Computed values

Calculations on zinc substituting for arsenic (Zn$_{As}$) in Cu$_{3}$AsS$_{4}$ [No. 215] (substituted fraction x = 1/8) with HSE06 yield a ΔE$_{sub}$ of 0.39 eV.